PBEsol run on Pt2Ga2Al (P-3m1, trigonal) finished: elastic constant C33 = 284.4 GPa, elastic constant C44 = 50.19 GPa, Drude plasma energy (mean over directions) = 5.436 eV, Drude plasma energy (in the basal plane) = 5.782 eV, Drude plasma energy (along c) = 4.667 eV, resistivity times mean free path, ρλ (mean over directions) = 16.35 10⁻¹⁶ Ω m²
HSEsol run on Mg2YSi2 (P4/mmm) finished: elastic constant C33 = 207.6 GPa, elastic constant C44 = 34.65 GPa, Poisson's ratio (Hill average) = 0.236, longitudinal speed of sound in a polycrystal = 6.608 km/s, transverse speed of sound in a polycrystal = 3.886 km/s, elastic Debye temperature = 474.7 K
HSE06 run on LuZr3In2 (P-3m1, trigonal) finished: elastic constant C33 = 159.0 GPa, elastic constant C44 = 49.27 GPa, Poisson's ratio (Hill average) = 0.268, longitudinal speed of sound in a polycrystal = 4.405 km/s, transverse speed of sound in a polycrystal = 2.482 km/s, elastic Debye temperature = 288.0 K
PBEsol run on Cs5AuO2Te (P4/mmm, tetragonal) finished: elastic constant C33 = 46.53 GPa, elastic constant C44 = 5.41 GPa, Poisson's ratio (Hill average) = 0.322, longitudinal speed of sound in a polycrystal = 2.513 km/s, transverse speed of sound in a polycrystal = 1.288 km/s, elastic Debye temperature = 128.1 K
r2SCAN run on LaIrAl6 (P4/mmm, tetragonal) finished: elastic constant C33 = 165.7 GPa, elastic constant C44 = 58.60 GPa, Poisson's ratio (Hill average) = 0.254, longitudinal speed of sound in a polycrystal = 5.734 km/s, transverse speed of sound in a polycrystal = 3.293 km/s, elastic Debye temperature = 405.5 K
PBEsol run on CaSc2Cu3 (P4/mmm, tetragonal) finished: elastic constant C33 = 125.4 GPa, elastic constant C44 = 34.76 GPa, Poisson's ratio (Hill average) = 0.294, longitudinal speed of sound in a polycrystal = 4.928 km/s, transverse speed of sound in a polycrystal = 2.661 km/s, elastic Debye temperature = 337.8 K
PBEsol run on CaHgF4 (P4/mmm, tetragonal) finished: elastic constant C33 = 160.1 GPa, elastic constant C44 = 17.60 GPa, median energy of the optical transitions = 10.36 eV, Poisson's ratio (Hill average) = 0.368, longitudinal speed of sound in a polycrystal = 4.547 km/s, transverse speed of sound in a polycrystal = 2.077 km/s
PBEsol run on Zr3Mn2Pd (P4/mmm, tetragonal) finished: elastic constant C33 = 259.3 GPa, elastic constant C44 = 25.13 GPa, Poisson's ratio (Hill average) = 0.370, longitudinal speed of sound in a polycrystal = 5.202 km/s, transverse speed of sound in a polycrystal = 2.360 km/s, elastic Debye temperature = 312.1 K
PBEsol run on CdSn4Te5 (I4/mmm, tetragonal) finished: elastic constant C33 = 125.8 GPa, elastic constant C44 = 13.66 GPa, Poisson's ratio (Hill average) = 0.271, longitudinal speed of sound in a polycrystal = 3.509 km/s, transverse speed of sound in a polycrystal = 1.966 km/s, elastic Debye temperature = 209.2 K
PBEsol run on BaPd2Al (P6_3/mmc, hexagonal) finished: elastic constant C33 = 82.28 GPa, elastic constant C44 = 15.02 GPa, Poisson's ratio (Hill average) = 0.333, longitudinal speed of sound in a polycrystal = 3.596 km/s, transverse speed of sound in a polycrystal = 1.798 km/s, elastic Debye temperature = 211.1 K
HSE06 run on Ti2W2N3 (I4/mmm, tetragonal) finished: elastic constant C33 = 790.5 GPa, elastic constant C44 = 154.8 GPa, Poisson's ratio (Hill average) = 0.247, longitudinal speed of sound in a polycrystal = 7.397 km/s, transverse speed of sound in a polycrystal = 4.287 km/s, elastic Debye temperature = 646.8 K
HSE06 run on BaZrP2 (R-3m) finished: elastic constant C33 = 157.0 GPa, elastic constant C44 = 61.42 GPa, Poisson's ratio (Hill average) = 0.238, longitudinal speed of sound in a polycrystal = 5.361 km/s, transverse speed of sound in a polycrystal = 3.142 km/s, elastic Debye temperature = 356.1 K
PBEsol run on ZrTaNb2N4 (P4mm, tetragonal) finished: elastic constant C33 = 570.8 GPa, elastic constant C44 = 97.12 GPa, Poisson's ratio (Hill average) = 0.295, longitudinal speed of sound in a polycrystal = 7.262 km/s, transverse speed of sound in a polycrystal = 3.919 km/s, elastic Debye temperature = 589.2 K
PBEsol run on Sc2NiGa3 (P3m1, trigonal) finished: elastic constant C33 = 106.1 GPa, elastic constant C44 = 69.74 GPa, Poisson's ratio (Hill average) = 0.269, longitudinal speed of sound in a polycrystal = 5.282 km/s, transverse speed of sound in a polycrystal = 2.969 km/s, elastic Debye temperature = 386.1 K
PBEsol run on MgFe2SiP (I4mm, tetragonal) finished: elastic constant C33 = 262.9 GPa, elastic constant C44 = 40.66 GPa, Poisson's ratio (Hill average) = 0.323, longitudinal speed of sound in a polycrystal = 7.029 km/s, transverse speed of sound in a polycrystal = 3.594 km/s, elastic Debye temperature = 508.7 K
GFN1-xTB (tight binding) run on B7N4P3 (I-4m2, tetragonal) finished: elastic constant C33 = 492.0 GPa, elastic constant C44 = 232.7 GPa, Poisson's ratio (Hill average) = 0.184, Vickers hardness (empirical estimate) = 31.41 GPa, longitudinal speed of sound in a polycrystal = 12.92 km/s, transverse speed of sound in a polycrystal = 8.040 km/s